Computed values

## AuInMoS4 (Pc, No. 7)
r2SCAN+rVV10 results
computed smallest valence-to-conduction band separation at the same k-point: 1.18 eV

## MgZnScAlS5 (Pm, No. 6)
DFT-HSE06 results
computed smallest valence-to-conduction band separation at the same k-point: 2.63 eV

## CsScO2 (Cmce)
DFT-HSE06 results
computed smallest valence-to-conduction band separation at the same k-point: 4.85 eV
mass density: 3.86 g/cm^3
decomposition energy ΔEd (compound minus competing phases): 49 meV/atom

## GeRuSiO6 (P4_2nm, No. 102)
DFT-r2SCAN results
computed smallest valence-to-conduction band separation at the same k-point: 0.98 eV

## MgGe2Se5 (P2_1, No. 4)
r2SCAN+rVV10 results
computed smallest valence-to-conduction band separation at the same k-point: 1.39 eV

## ScSbF6 (Pna2_1, No. 33)
DFT-r2SCAN results
computed smallest valence-to-conduction band separation at the same k-point: 5.35 eV

## Th3SbAs3 (P213)
HSEsol results
computed smallest valence-to-conduction band separation at the same k-point: 0.29 eV
computed band gap with SOC: 0.23 eV
mass density: 9.70 g/cm^3
decomposition energy ΔEd (compound minus competing phases): 41 meV/atom

## Sr2LaTaO6 (P1, No. 1)
DFT-HSE06 results
computed smallest valence-to-conduction band separation at the same k-point: 5.55 eV
computed band gap with SOC: 5.32 eV

## NaTa3O6 (Immm, No. 71)
r2SCANh results
computed smallest valence-to-conduction band separation at the same k-point: 0.88 eV
mass density: 9.35 g/cm^3
decomposition energy ΔEd (compound minus competing phases): -19 meV/atom

## Mg3InN3 (R3m)
DFT-HSE06 results
computed smallest valence-to-conduction band separation at the same k-point: 1.81 eV

## Sr3(BO3)2 (R-3c)
DFT-HSE06 results
computed smallest valence-to-conduction band separation at the same k-point: 6.45 eV

## HgSiSF6 (P-1, No. 2), NM calculation
DFT-r2SCAN results
computed smallest valence-to-conduction band separation at the same k-point: 1.00 eV

## CrTiF8 (P-1, No. 2)
r2SCAN+U+rVV10 results
computed smallest valence-to-conduction band separation at the same k-point: 0.97 eV

## Ba2GeO3 (P2_1/c, No. 14)
DFT-r2SCAN results
computed smallest valence-to-conduction band separation at the same k-point: 2.70 eV

## Hg3As4O12Cl2 (R-3, No. 148)
DFT-HSE06 results
computed smallest valence-to-conduction band separation at the same k-point: 2.31 eV

## Cu12VAs3S16 (R3c)
DFT-HSE06 results
computed smallest valence-to-conduction band separation at the same k-point: 1.60 eV